DFT results

## NaOH (space group Cmc21)
PBEsol results
mass per unit volume: 2.34 g/cc
lab value: NaOH (Cmcm): density 2.03 g/cm³

## SrCaAuSb (space group F-43m)
r2SCAN results
mass per unit volume: 6.50 g/cc
E_hull (compound itself excluded from the hull): 50 meV per atom
energy of cohesion: 3.49 eV/atom

## ordered K0.6Na0.4I (space group Immm)
r²SCAN+rVV10 results
mass per unit volume: 3.40 g/cc
E_hull (compound itself excluded from the hull): 13 meV per atom
energy of cohesion: 2.82 eV/atom

## PdTeSe (space group P3m1)
optB86b-vdW results
mass per unit volume: 7.84 g/cc
E_hull (compound itself excluded from the hull): -7 meV per atom
DOS at E_F: 0.48 per eV per atom

## Tl3BiCu2Te4 (space group C2/m)
r²SCAN+rVV10 results
mass per unit volume: 8.19 g/cc
energy of cohesion: 3.01 eV/atom

## BaCu2S2 (space group P-3m1)
r2SCAN results
mass per unit volume: 5.44 g/cc
E_hull (compound itself excluded from the hull): 86 meV per atom
energy of cohesion: 4.18 eV/atom

## LaThN2Br (space group C2/m)
r²SCAN+rVV10 results
mass per unit volume: 7.33 g/cc
E_hull (compound itself excluded from the hull): -56 meV per atom
energy of cohesion: 6.41 eV/atom

## LaNiSi (space group I41md)
r²SCAN+rVV10 results
mass per unit volume: 6.18 g/cc
E_hull (compound itself excluded from the hull): 28 meV per atom
energy of cohesion: 5.39 eV/atom
DOS at E_F: 0.80 per eV per atom

## Sc3Rh4In (space group Im-3m)
r2SCAN results
mass per unit volume: 8.39 g/cc
energy of cohesion: 5.54 eV/atom
DOS at E_F: 0.234 per eV per atom

## H-phase Ti2CS
r2SCAN results
mass per unit volume: 4.66 g/cc
E_hull (compound itself excluded from the hull): -55 meV per atom
energy of cohesion: 6.41 eV/atom
DOS at E_F: 0.24 per eV per atom
lab value: density 4.6 g/cm³ (211 MAX phase)

## Ga3HfN4 (space group P3m1)
r2SCAN results
mass per unit volume: 7.83 g/cc
E_hull (compound itself excluded from the hull): 239 meV per atom
energy of cohesion: 5.00 eV/atom
DOS at E_F: 0.22 per eV per atom

## Cs2PdCl2F4 (space group I4/mmm)
r2SCAN results
mass per unit volume: 4.22 g/cc
E_hull (compound itself excluded from the hull): 21 meV per atom
energy of cohesion: 3.32 eV/atom